Calculated properties

When Cu2MgSiSe2S2 in Pmn2_1 is calculated with HSE06 hybrid DFT, the calculated least direct gap is 2.43 eV, the calculated band gap with spin-orbit coupling is 2.41 eV, the density is 4.06 g/cm³ and the energy above competing phases is 12 meV/atom. We ran r2SCAN meta-GGA on LaYO2(O2) in Cm and found that its calculated band gap is 4.1 eV. When MgTi4N5 in I4/m is calculated with r2SCAN meta-GGA, the bulk modulus is 272 GPa. When a B2 YCd(211) slab in Pm-3m is calculated with r2SCAN meta-GGA, the work function is 3.4 eV.